An Ir-on-Al substitution (Ir_{Al}) in wurtzite AlN in P63mc (charge +1, spin 1/2, about C1 symmetry, nucleus: Al with 4 N at 1.88 to 1.92 Å, 3.23 Å from the atom with the most spin) was studied in HSE06 hybrid DFT (remark: the isotropic part lacks core polarization), where its isotropic ²⁷Al hyperfine coupling a equals 10.6 MHz and its axial ²⁷Al hyperfine coupling b (A∥ = a + 2b) equals 0.92 MHz.